bcc W(110) deposited on NbAu2(10-11) by r2SCAN+rVV10 → work of separation 4.85 J/m2, closest atomic contact across the interface 2.64 Å, work function of W minus that of NbAu2 0.0511 eV
SrSn(001) deposited on cubic CdS(110) by r2SCAN+rVV10 with HSE06 band edges (remark: this method failed a lab check: a barrier's change between two metals on one substrate) → n-SBH 0.675 eV, p-SBH 1.44 eV
YSi(010) deposited on TaN(10-11) [P-6m2] by r2SCAN+rVV10 → work of separation 3.22 J/m2, closest atomic contact across the interface 2.54 Å, work function of YSi minus that of TaN -1.79 eV
Pnma SrGd2O4(001) on Fm-3m CaF2(111) by r2SCAN+rVV10 with HSE06 band edges (remark: 4f levels left out) → valence-band edge of SrGd2O4 above that of CaF2 2.98 eV, conduction-band edge of SrGd2O4 above that of CaF2 -1.43 eV